DFT results

Formula	Symmetry	Case	Functional	Remark	Result
amorphous In-Ga-Zn oxide (In:Ga:Zn = 4:2:3)	-	In atom (neighbours O at 2.08, 2.11, 2.12, 2.19 and 2.19 Å; nearest metal Ga at 2.97 Å; 2.96 Å from the defect) at an O vacancy (charge +1; the missing O was bonded to 1 In and 2 Ga; nearest metals Ga at 1.8 Å, In at 1.9 Å, Ga at 2.9 Å, In at 3.0 Å and Zn at 3.3 Å)	DFT (r2SCAN)	a learned potential made the glass; this form is never the stable one in HSE06	net s spin on the atom (in its PAW sphere) -0.002 electrons; net p spin on the atom (in its PAW sphere) -0.003 electrons; net d spin on the atom (in its PAW sphere) 0.000 electrons
gaseous difluoromethane (CH2F2)	-	C atom (bonded to 2 H and 2 F), isolated molecule	r²SCAN ΔSCF on r²SCAN+rVV10 geometries	-	core-level C 1s binding energy (from the vacuum level, calibrated to one measured line) 296.35 eV; core-level C 1s binding-energy shift (relative to C bonded to 4 H in gaseous CH4) 5.51 eV; initial-state part of the C 1s shift (relative to C bonded to 4 H in gaseous CH4) 5.09 eV; final-state (screening) part of the C 1s shift (relative to C bonded to 4 H in gaseous CH4) 0.42 eV
Si(100)-2×1 with both atoms of every dimer capped by a single H	-	reaction Si-H* + Hf(NEt2)4 → Si-Hf(NEt2)3* + HNEt2 (ligand exchange on a hydrogen-ended surface), periodic surface cell, 1.18 nm²	transition-state theory on r²SCAN+rVV10	not checked against measurements; a lower path may exist; crowded by its periodic images	log10 of the rate constant of crossing the barrier in s⁻¹ (from the adsorbed state, 100 °C) 4.0; log10 of the rate constant of crossing the barrier in s⁻¹ (from the adsorbed state, 200 °C) 5.9; log10 of the rate constant of crossing the barrier in s⁻¹ (from the adsorbed state, 300 °C) 7.1; log10 of the rate constant of crossing the barrier in s⁻¹ (from the adsorbed state, 400 °C) 8.0
rearranged form of bare C54-TiSi2(001), after adsorbing 15.3 H per nm²	-	reaction 1/2 H2(g) → H(surface), 1.57 nm² cell	r²SCAN+rVV10	not checked against measurements; a rebuilt layer, which a real surface needn't reach	mean reaction energy (from zero up to this coverage) -0.19 eV; mean reaction energy (from 11.5 per nm² up to this coverage) -0.18 eV
InGaZnO₄ (amorphous, low density, 5.24 g/cm³)	-	O atom (bonded to 3 Ga; 3.57 Å from the defect) at interstitial H (charge -1; as H on metal; nearest metals In at 1.9 Å, In at 2.1 Å, Ga at 3.1 Å, Ga at 3.1 Å and Zn at 3.4 Å)	DFT (r2SCAN)	such values missed their lab check; a learned potential made the glass; usually not the lowest form at this charge	quadrupole coupling C_Q of ¹⁷O 6.22 MHz; field-gradient asymmetry η 0.08
AlN	-	interstitial Fe atom, isotropic average, defect density 1e20 cm-3, +1 charge state, 3 unpaired spins, electron-phonon scattering not included	r²SCAN + T-matrix and Boltzmann transport	this method missed its lab check on dopants that give free carriers; the defect's scattering is probably a little low; leaves out scattering by the defect's spin or reorientation	lattice thermal conductivity at 300 K (with only the defect's force-constant change, as if it had no mass) 199 W/(m K)
alpha-quartz SiO2	P3221	N on O's site next to interstitial Cu, charge +1, spin 1/2, about C1 symmetry, nucleus: O with 2 Si at 1.64 to 1.67 Å and 1 Cu at 2.20 Å, 2.2 Å from the atom with the most spin	r²SCAN on HSE06 geometries	-	net spin on the atom (in its Voronoi cell) 0.028 electrons
electron-attachment-induced fragmentation of vapor-phase MnCl(CO)₂ into Mn(CO)₂⁻ and neutral Cl	-	-	r²SCAN-D4//ωB97X-D3(BJ)	not checked against measurements; a ground state's spin is unsure	thermochemical threshold energy at 0 K 3.12 eV
amorphous Ta₂O₅ surface bearing 4.7 OH groups per nm²	-	reaction O-H* + MoOF4 → O-MoOF3* + HF, simulation cell cross-section 1.27 nm²	HSE06-D3(BJ)//r²SCAN+rVV10	not checked against measurements; one patch of a glass that a learned potential made; the slab has a lower form	reaction energy (from the separated reactants to the adsorbed products) -1.99 eV; reaction energy (from the separated reactants to the separated products) -1.28 eV; desorption energy of the gaseous product 0.71 eV
formation of the CH₂C⁺/F⁻ ion pair in electron collisions with free CH₂=CF molecules	-	parent molecule: 1-fluorovinyl radical	ωB97M-V//ωB97X-D3(BJ)	not checked against measurements	thermochemical threshold energy at 0 K 11.68 eV
free pair of neutral argon and ruthenium atoms	-	lowest state found, E(AB) − E(A) − E(B)	scalar-relativistic LDA	not checked against measurements	interaction energy (2 Å apart) 0.724 eV; interaction energy (2.2 Å apart) 0.170 eV; interaction energy (2.4 Å apart) 0.143 eV; interaction energy (2.6 Å apart) -0.024 eV; interaction energy (2.8 Å apart) -0.082 eV; interaction energy (3 Å apart) -0.095 eV
zinc-blende AlAs	F-43m	S on As's site, charge +1, no free-carrier scattering, 1e20 defects/cm³	HSE06 (partly with r²SCAN force constants) + T-matrix and Boltzmann transport	the same calculation in r2SCAN missed its lab check on dopants that give free carriers; the defect's scattering is probably a little low	mean phonon-defect scattering rate (0.5 THz) 0.0054 ns⁻¹; mean phonon-defect scattering rate (1 THz) 0.091 ns⁻¹; mean phonon-defect scattering rate (1.5 THz) 0.52 ns⁻¹; mean phonon-defect scattering rate (2 THz) 2.2 ns⁻¹; mean phonon-defect scattering rate (3 THz) 23 ns⁻¹; mean phonon-defect scattering rate (4 THz) 50 ns⁻¹